DFT results

Crystal  Case  Theory  Remark  Result
O vacancy with added H near the amorphous SiO2/amorphous InGaZnO4 interface (model 2)  distance from interface 2 into the amorphous InGaZnO4: 3.4 Å  HSE06 hybrid DFT  one site in one model; the glass itself may hold the carrier; the passivant doesn't stay bonded at the defect; includes a wider rearrangement of the stack; its depth differs with its charge; this method missed its lab check  thermodynamic transition level ε(+3/+1) relative to the valence band maximum of amorphous InGaZnO4 2.15 eV
V_O + NH complex near the a-Al2O3/a-InGaZnO4 interface  distance from interface 1 into the amorphous Al2O3: 2.0 Å  TASK  one site in one model; the glass itself may hold the carrier; includes a wider rearrangement of the stack; the same calculation in HSE06 missed its lab check  thermodynamic transition level ε(+3/+2) relative to the valence band maximum of amorphous InGaZnO4 0.28 eV; thermodynamic transition level ε(+2/0) relative to the valence band maximum of amorphous InGaZnO4 0.72 eV
interstitial oxygen near the interface between amorphous HfO2 and the underlying amorphous InGaZnO4  0.5 Å into the amorphous HfO2 from interface 1, bonded to 1 O + 1 Zn at charge +2, bonded to 1 Hf + 1 In + 1 Zn at charge -2  HSE06 hybrid DFT  one site in one model; a metastable level; includes a wider rearrangement of the stack; the defect moves or rebonds away from this site; not converged with the cell's size; its depth differs with its charge; this method missed its lab check  thermodynamic transition level ε(-1/-2) relative to the valence band maximum of amorphous InGaZnO4 1.27 eV; (-1/-2) charge transition level below the CBM of amorphous InGaZnO4 1.35 eV; thermodynamic transition level ε(-1/-2) relative to the valence band maximum of amorphous HfO2 1.00 eV; (-1/-2) charge transition level below the CBM of amorphous HfO2 4.56 eV